- NiAs-type magnesium telluride [P63/mmc, No. 194]: GGA-PBEsol computed band gap 0.82 eV [experiment: MgTe (zincblende, F-43m): band gap 3.4 eV (direct, low temperature)]